Computed values

Zn interstitial in hydrogenated amorphous silicon carbonitride (a-SiCN:H, 39 at.% H), charge state 0, averaged over cells by DD-PBE0 on r2SCAN geometries (remark: not checked against measurements; the glass is a bond-switching model) -> barrier to diffuse 10 Å from its lowest-energy site 2.29 eV
ruthenium interstitial in amorphous Ta2O5, charge state +3, averaged over cells by r2SCAN (remark: not checked against measurements; a learned potential made the glass; a lower path may be missing) -> barrier to diffuse 10 Å from its lowest-energy site 2.40 eV
an extra La atom in amorphous LaAlO3, charge +3, mean over cells by r2SCAN+rVV10 on r2SCAN geometries (remark: not checked against measurements; a learned potential made the glass) -> barrier to diffuse 10 Å from its lowest-energy site 4.11 eV
potassium interstitial in amorphous CaMgSi2O6, charge state 0, averaged over cells by r2SCAN (remark: not checked against measurements; a learned potential made the glass; charge or spin leaves the guest in some cells) -> barrier to diffuse 10 Å from its lowest-energy site 2.39 eV